[PBEsol] YScO4 in Cm: formation energy from the elements = -3.04 eV per atom
[PET-OMat-S (machine-learned potential)] AlPdSn in R3m: formation energy from the elements = -0.31 eV per atom
[AM05] AuCo7In4 in P-6m2 (remark: doubtful: it includes the strain energy of another functional's geometry): formation energy from the elements = 0.35 eV per atom
[LDA] CSi4Sn in P3m1: formation energy from the elements = 0.29 eV per atom
[PET-MAD-S 1.6 (machine-learned potential)] CdGeInS4Tl in I222: formation energy from the elements = -0.55 eV per atom
[r²SCAN+D3(BJ)] MoS2Se4W2 in P3m1: formation energy from the elements = -0.76 eV per atom
[optB88-vdW] CSiSnV in Pmm2 (remark: doubtful: it includes the strain energy of another functional's geometry): formation energy from the elements = 0.80 eV per atom
[r2SCAN] C4TaTiW2 in C2/m: formation energy from the elements = -0.43 eV per atom
[rVV10] C2PbSi7 in Cm (remark: doubtful: it includes the strain energy of another functional's geometry): formation energy from the elements = 0.36 eV per atom
[SCAN+rVV10] C22H32Te4 in P-1 (remark: doubtful: it includes the strain energy of another functional's geometry): formation energy from the elements = -0.03 eV per atom
[HSE06] Ba2CdSrTe4 in Imma, Imma-ordered, unlike-pair fraction 62%: formation energy from the elements = -1.53 eV per atom
[r2SCAN] TaV3Co4Si4 in Pm: formation energy from the elements = -0.58 eV per atom
[r2SCAN] Cu2InSn in P-3m1, P-3m1-ordered, unlike-pair fraction 75%: formation energy from the elements = 0.00 eV per atom
[AM05] Li3Pd2PtSc3Si3 in Imm2 (remark: doubtful: it includes the strain energy of another functional's geometry): formation energy from the elements = -0.84 eV per atom
[MACE-MPA-0 (machine-learned potential)] Ru2Co3Rh in Pmm2: formation energy from the elements = 0.13 eV per atom
[HSE06] RbNaBa2P2 in P-4m2: formation energy from the elements = -0.76 eV per atom
[r2SCAN] Ni3Pt4Rh in I4/mmm (remark: doubtful: it includes the strain energy of another functional's geometry): formation energy from the elements = -0.09 eV per atom
[optB86b-vdW] GeNi3Pd3Si5 in P4mm: formation energy from the elements = -0.40 eV per atom
[LDA] C3NbTa3W2 in P3m1 (remark: doubtful: it includes the strain energy of another functional's geometry): formation energy from the elements = -0.46 eV per atom
[LAK] Cs3O4Sb in Imm2: formation energy from the elements = -1.79 eV per atom
[r2SCAN] Zr3TaSi4C8 in P1 (remark: doubtful: it includes the strain energy of another functional's geometry): formation energy from the elements = -0.17 eV per atom
[PET-MAD-S 1.6 (machine-learned potential)] ThCr2Si2-type As2BaRh2: formation energy from the elements = -0.95 eV per atom
[PBEsol] As3Be4Cs in P4/mmm: formation energy from the elements = -0.25 eV per atom
[r2SCAN] Ba2AuP in R3m: formation energy from the elements = -1.03 eV per atom
[r2SCAN] MnCo4Pd in P2/m: formation energy from the elements = -0.03 eV per atom
[r²SCAN+SOC] Cl5FNa2Tc in I4mm: formation energy from the elements = -1.48 eV per atom
[PBEsol] K2TaNbO6 in Imm2: formation energy from the elements = -2.70 eV per atom
[AM05] NbAu3 in Pmmn (remark: doubtful: it includes the strain energy of another functional's geometry): formation energy from the elements = -0.09 eV per atom
[PBEsol] Pb3CdS3Se in R3m: formation energy from the elements = -0.53 eV per atom
[MS2] Zn3Se2Te in P3m1 (remark: doubtful: it includes the strain energy of another functional's geometry): formation energy from the elements = -0.55 eV per atom
[PBEsol] HfPdSc2 in P4/mmm: formation energy from the elements = -0.41 eV per atom
[SevenNet-0 (machine-learned potential)] MoNb7 in P4/mmm: formation energy from the elements = -0.07 eV per atom